| crystal | system | theory | remark | result |
|---|---|---|---|---|
| In(101)/B-terminated MoB2(0001) (rhombohedral MoB2 type) interface | - | r2SCAN+rVV10 | - | interface separation energy 1.57 J/m2; adhesion work (no more than twice the surface energy of the metal) 1.03 J/m2; contact angle 0 deg; interface distance d_int 2.38 Å |
| MoSi2N4 on PbFI | - | r2SCAN+rVV10 with HSE06 band edges | this method failed a lab check: barrier for holes | valence band offset ΔEv (positive if lower in the top layer) -0.989 eV |
| amorphous La0.8B0.2O1.5 gate dielectric on 4H-SiC | - | r2SCAN with hybrid band edges | a learned potential made the glass | valence band offset ΔEv (positive if lower in the insulator) 1.933 eV |
| Sr(001)/AlN(10−10) (wurtzite type) interface | - | r2SCAN+rVV10 | - | interface distance d_int 2.33 Å |
| Al in place of Ga or In at the interface of In0.25Ga0.75N on GaN(0001) | 2.85×10¹⁴ per cm² | r2SCAN | - | energy at the Ga site in bulk GaN relative to the main interface site 0.07 eV; ΔE vs. main interface site (replacing Ga, GaN atomic layer 5) 0.06 eV; E(Ga site, GaN atomic layer 3) − E(main interface site) 0.07 eV; energy change on moving the impurity from the main interface site to the Ga site in the first atomic layer of GaN 0.05 eV; energy change on moving the impurity from the main interface site to the Ga site in the second atomic layer of In0.25Ga0.75N 0.00 eV; energy at the Ga site in bulk In0.25Ga0.75N relative to the main interface site -0.01 eV |
| NiSi/Si(001), with segregated B | - | r2SCAN | - | interfacial energy γ 1.37 J/m2 |
| Ia-3 Lu2O3(110) with a Fm-3m PrH2(111) overlayer | - | r2SCAN+rVV10 with HSE06 band edges | this method failed a lab check: a barrier's change between two metals on one substrate; 4f levels left out | n-type Schottky barrier 1.23 eV; p-type Schottky barrier 4.48 eV |
| F-43m InAs(110) on top of F-43m SiC(110) | - | r2SCAN+rVV10 with HSE06 band edges | - | valence band offset ΔEv (positive if lower in the substrate) 1.07 eV; conduction band offset ΔEc (positive if lower in the substrate) -0.86 eV |
| Li/GaSb(110) | - | r2SCAN with HSE06 band edges | this method failed a lab check: a barrier's change between two contacts on one III–V crystal; this method failed a lab check: a barrier's change between two nitrides or other such compounds on Si or Ge | n-type Schottky barrier -0.09 eV; p-type Schottky barrier 0.62 eV |
| I-42m Cu2ZnGeSe4(001) covered by Cmcm ScGe2(010) | - | r2SCAN+rVV10 | - | shortest distance across the interface 2.62 Å; interface dipole barrier -1.39 eV |
| I4_1/a CaMoO4(112) covered by Fm-3m CoSi2(111) | - | r2SCAN+rVV10 | - | shortest distance across the interface 1.70 Å; interface dipole barrier 1.03 eV |
| largely disordered ScV on amorphous HfO2 with 2 O/nm² between them | - | r2SCAN | a learned potential made the glass | metal work function after separation from the dielectric 3.181 eV; W_sep (unrelaxed) 4.507 J/m2 |
| Al in place of Ge at the interface of NiGe(101) on Ge(111) | 1.79×10¹⁴ per cm² | r2SCAN | an idealized interface; this method failed its lab check | Schottky barrier height for electrons 0.28 eV; Schottky barrier height to p-type material, φBp 0.08 eV |
| F-43m InSb(110) on top of I-42d CuInTe2(110) | - | r2SCAN+rVV10 with HSE06 band edges | - | valence band offset ΔEv (positive if lower in the substrate) 0.38 eV; conduction band offset ΔEc (positive if lower in the substrate) -0.36 eV |
| Fm-3m BaF2(110) covered by C2/m CuAl(11-2) | - | r2SCAN+rVV10 | - | shortest distance across the interface 1.81 Å; interface dipole barrier 2.35 eV |
| Ia-3 Gd2O3(110) covered by Cmcm VB(010) | - | r2SCAN+rVV10 | - | shortest distance across the interface 1.81 Å; interface dipole barrier 2.51 eV |
| Fd-3m La2Hf2O7(110) covered by P2_1/c Sr2B2O5(001) | - | r2SCAN+rVV10 | - | work of separation per unit area 1.15 J/m2; shortest distance across the interface 2.10 Å; interface dipole barrier -0.41 eV |
| R-3m B(01-12) on top of R-3m Bi2Se3(0001) | - | r2SCAN+rVV10 with HSE06 band edges | - | valence band offset ΔEv (positive if lower in the substrate) 0.67 eV |
| CuZn(110)/N-terminated Ta2N(−12−11) (ε-Fe2N type) interface | - | r2SCAN+rVV10 | - | interface separation energy 2.63 J/m2; adhesion work (no more than twice the surface energy of the metal) 2.63 J/m2; contact angle 51 deg; interface distance d_int 1.40 Å |
| P-4m2 HgCdTe2(100) [zincblende (110)] on top of P2_12_12_1 Ag2SiO3(010) | - | r2SCAN+rVV10 with HSE06 band edges | - | valence band offset ΔEv (positive if lower in the substrate) 1.00 eV; conduction band offset ΔEc (positive if lower in the substrate) -0.59 eV |
| Fd-3m Ge(110) with an Im-3m Mo(110) overlayer | - | r2SCAN+rVV10 with HSE06 band edges | this method failed a lab check: a barrier's change between two metals on one substrate | n-type Schottky barrier 0.56 eV; p-type Schottky barrier 0.11 eV |
| AlSb0.625As0.375/Ga0.0625In0.9375As heterojunction on GaSb(001) | - | HSE06 + SOC | - | conduction band offset ΔEc (positive if lower in the first layer) -1.139 eV; valence band offset ΔEv (positive if lower in the second layer) 0.053 eV; computed band gap of the first layer 1.326 eV; computed band gap of the second layer 0.241 eV |
| Fd-3m Pd13Te3(100) on P4/mmm Ba2Nb5O9(001) | - | r2SCAN+rVV10 | - | work of separation per unit area 1.56 J/m2; shortest distance across the interface 2.20 Å; contact potential across the interface 2.69 eV |
| Re(0001)/Ti-terminated PbTiO3(100) (tetragonal perovskite type) interface | - | r2SCAN+rVV10 | this method failed a lab check: a work of adhesion's change between two substrates | interface separation energy 1.92 J/m2; adhesion work (no more than twice the surface energy of the metal) 1.92 J/m2; contact angle 114 deg |
| Im-3m Ra(110) covered by P4/nmm TaMoN(001) | - | r2SCAN+rVV10 | - | work of separation per unit area 0.94 J/m2; shortest distance across the interface 2.90 Å; contact potential across the interface 0.45 eV |
| Fd-3m MgIn2S4(100) covered by Fm-3m Co2FeGa(100) | - | r2SCAN+rVV10 | - | shortest distance across the interface 2.15 Å; interface dipole barrier -1.74 eV |
| Fdd2 Au2O3(110) covered by Cmcm Pd3S(001) | - | r2SCAN+rVV10 | - | shortest distance across the interface 1.99 Å; interface dipole barrier -1.77 eV |
| P6_3/mmc MoSe2(0001) with a Fm-3m LaMg3(111) overlayer | - | r2SCAN+rVV10 with HSE06 band edges | this method failed a lab check: a barrier's change between two metals on one substrate | n-type Schottky barrier 0.40 eV; p-type Schottky barrier 1.00 eV |
| TaB2/6H-SiC(0001) | - | r2SCAN | - | interfacial energy γ 1.41 J/m2 |
| P4_2/mnm ZnF2(101) on top of P6_3/mmc WS2(0001) | - | r2SCAN+rVV10 with HSE06 band edges | - | valence band offset ΔEv (positive if lower in the substrate) -3.93 eV; conduction band offset ΔEc (positive if lower in the substrate) 0.72 eV |
| R3m BaTiO3(11-20) on top of I-42d AgGaS2(101) | - | r2SCAN+rVV10 with HSE06 band edges | - | valence band offset ΔEv (positive if lower in the substrate) -1.60 eV; conduction band offset ΔEc (positive if lower in the substrate) -0.20 eV |
| F-43m GaN(110) covered by Fm-3m Co2FeAl(110) | - | r2SCAN+rVV10 | this method failed a lab check: work of separation | work of separation per unit area 2.20 J/m2 |